r²SCAN+rVV10 predicts that Ru_2 on α-cristobalite SiO2(101) with 4.9 Cl/nm² (energetically best mounded or standing shape) has a r_min(Ru-Ru) within the cluster of 2.10 Å, a d_min(Cl_surf) of 2.79 Å, a cluster net charge from Bader analysis of 0.05 e, a sum of the Hirshfeld spin moments of the cluster atoms of 4.0 μ_B and an E_adh (vs. isolated cluster at its as-adsorbed geometry, positive if bound) of 0.48 eV. HSE predicts that Sr incorporated on the Hf sublattice adjacent to a vacancy on the O sublattice (SrHf–VO) in baddeleyite-type HfO2 (3-fold Hf-coordinated O site, mean distance 2.08 Å, total magnetic moment 0 μB for q = +2 and 1 μB for q = +1, metastable configuration for q = +1) (remark: one charge is never the lowest (negative U); the carrier changes its orbital on the way; from an extrapolated curve; such barriers missed their lab check, and real ones can be far lower) has an electron capture barrier E_b (classical, CCD, initial charge state q = +2) of 0.06 eV. r²SCAN+rVV10 predicts that a free-standing 4-cation-layer (0001) slab of hexagonal P-3m1 La2O3 (each face with 3 O swapped for NH per 53 Å² cell, 2 × 2 lateral supercell, indexing cell 3.9 × 3.9 × 6.1 Å) (remark: not checked against measurements) has a mean d(M–NH) for surface NH bonded to 3 cations of 2.44 Å, a mean Bader charge of surface μ_3-NH of -1.29 e, a ⟨M–O⟩ bond length of 3-coordinated surface O atoms of 2.34 Å and an average Bader charge on surface O atoms bonded to 3 cations of -1.38 e. GGA-PBEsol predicts that a P interstitial (P(i)) in beta-SiC (in the q = +1 charge state) (remark: from a small supercell, whose images affect the defect strongly) has a d_NN(P–C) of 1.82 Å, a P–C stretching force constant for the nearest C atom of 8.5 eV/Å², an interatomic separation r(P-Si) for the 2 Si atoms closest to P of 2.14 Å, a P–Si bond-stretching force constant (2 nearest Si neighbours) of 14.8 eV/Å², a P–Si distance (3rd nearest Si atom) of 2.26 Å and a spring constant for stretching between phosphorus and the 3rd closest silicon atom of 7.1 eV/Å². r²SCAN predicts that an Pd atom inserted into amorphous W36Si14N50 (relaxed from the largest voids, site-averaged) (remark: a learned potential made the glass) has a Pd Bader charge at the local minimum of -0.04 e, a V_B(Pd), relaxed site of 19.7 Å3, an on-site magnetic moment of palladium in its relaxed configuration of 0 μ_B and a relaxed NN distance around Pd of 2.16 Å. HISS gives fluorine substituting for oxygen in amorphous indium gallium zinc oxide (In:Ga:Zn = 1:3:6) (original O-site coordination: 1 Ga + 3 Zn at 1.83, 1.94, 1.94 and 2.40 Å, respectively) (remark: a learned potential made the glass; not checked against measurements; one site in one model; one of its charges may have a lower form) an E_CBM - E(+/-) of -0.29 eV. r²SCAN on HSE06 geometries predicts that Y on Al's site next to Y on Al's site in α-Al2O3 [R-3c] (charge -1, spin 1/2, about C1 symmetry, nucleus: O with 3 Al at 1.79 to 1.97 Å and 1 Y at 2.11 Å, 3.25 Å from the atom with the most spin) has a spin density integrated over the atom's Voronoi cell of 0.106 electrons. ωB97M-V/C-PCM//B3LYP-D4 predicts that Ge-Si bond oxidation in an aqueous medium with Br2 as the oxidizing agent (SiGe represented by a GeH2(SiH3)-SiH3 cluster) (extra explicit H2O: 3, etchant: 1 mol/L, mechanism: one-step oxidation) (remark: this method missed its lab check; the change with temperature is unreliable; ωB97M-V's barriers for Ge and SiGe are far above those from measured etch rates) has a log10 of the reaction rate per bond in 1/s from the Eyring equation at 80 °C with 1 M etchant of -5.1. LDA predicts that polar orthorhombic (Pca21) HfO2 with Ti on 12.5% of the cation sites ((111) film at +2% biaxial strain, one quasi-random Hf28Ti4O64 cell, uniform polarization reversal with the polar and spacer layers swapping roles) (remark: the same calculation in r2SCAN+rVV10 missed its lab check; real films switch at far lower fields) has an intrinsic E_c from the steepest slope of the path (forward) of 12.8 MV/cm and an E_c (intrinsic, max. path slope, backward) of 12.5 MV/cm. HSE gives Sc incorporated on the Zr sublattice (ScZr) in monoclinic ZrO2 [P21/c] (charge +1, spin 1, about C1 symmetry, nucleus: O with 1 Sc at 2.19 Å and 2 Zr at 2.19 to 2.30 Å, 2.73 Å from the atom with the most spin) (remark: a lower, rearranged state exists) a p-orbital spin population in the atom's PAW sphere of 0.671 electrons. RPBE//rev-vdW-DF2 gives Ni(CO)2 adsorbed on the (10-11) facet of Ni2Al3 with Al as the terminating layer (remark: the same calculation in rev-vdW-DF2 missed its lab check) an E_form using solid Ni and CH4, H2O and H2 gases as references of 2.31 eV. DD-r²SCAN predicts that Au at a substitutional site adjacent to a Na interstitial (Au(Si)–Na(i)) in Si (most stable configuration of each charge state) (remark: the spin is unsure) has a minimum principal component of the elastic dipole tensor, charge state +1, Fermi level at the valence band maximum (positive for expansion) of 3.6 eV, a middle principal elastic dipole moment at charge +1, Fermi level at VBM (sign convention: positive expands the crystal) of 10.6 eV and a P_max(q = +1, E_F = E_VBM), largest eigenvalue of the elastic dipole tensor (positive = expansion) of 17.0 eV. LAK on r²SCAN geometries gives an O atom (bonded to 3 In and 1 Zn; to 3 In without the defect; 1.71 Å from the defect) at interstitial H (charge +1; as a hydroxyl; nearest metals Zn at 2.3 Å, Zn at 2.4 Å, In at 2.7 Å, Zn at 2.9 Å and In at 2.9 Å) in amorphous In-Zn oxide (In:Zn = 2:1) (remark: such values missed their lab check; a learned potential made the glass) a NQCC C_Q for ¹⁷O of -1.33 MHz. r²SCAN ΔSCF on r²SCAN+rVV10 geometries predicts that a C atom (bonded to 2 H, O and C; one of 4 alike) of intact adsorbed Si(OEt)4 on bare (001) surface of C54-TiSi2 (θ = 0.64 nm⁻²) (remark: not checked against measurements; the thin slab distorts; the surface is metastable, as it has a lower form) has a core-level C 1s binding-energy shift (relative to C bonded to 2 H, O and C in gaseous Si(OEt)4, after adding the adsorbate-free surface's work function) of -1.60 eV, an initial-state part of the C 1s shift (relative to C bonded to 2 H, O and C in gaseous Si(OEt)4, after adding the adsorbate-free surface's work function) of 0.38 eV and a final-state (screening) part of the C 1s shift (relative to C bonded to 2 H, O and C in gaseous Si(OEt)4, after adding the adsorbate-free surface's work function) of -1.98 eV. r²SCAN gives a Ga atom (neighbours O at 1.86, 1.92, 1.92, 1.94 and 2.03 Å; nearest metal Ga at 2.83 Å; 7.41 Å from the defect) at an O vacancy (charge +1; the missing O was bonded to 4 Ga; nearest metals Ga at 1.8 Å, Ga at 2.0 Å, Ga at 2.2 Å, Ga at 2.4 Å and Ga at 3.0 Å) in amorphous Ga-Zn oxide (Ga:Zn = 5:1) (remark: a learned potential made the glass; this form is never the stable one in HSE06) a s contribution to the local spin moment in the PAW sphere of 0.004 electrons, a p-orbital spin population in the atom's PAW sphere of 0.002 electrons and a local d spin magnetization in the PAW sphere of 0.001 electrons. PBEsol on HSE06 geometries gives Ru incorporated on the Al sublattice (RuAl) in AlN (charge -1, spin 1, about C3v symmetry, nucleus: Al with 4 N at 1.82 to 1.90 Å, 3.15 Å from the atom with the most spin, mean of 6 alike) (remark: the ground state is unsure; the isotropic part lacks core polarization) an isotropic hyperfine parameter a for ²⁷Al of 8.53 MHz and a ²⁷Al dipolar hyperfine coupling b (A_∥ = a_iso + 2b) of -0.69 MHz.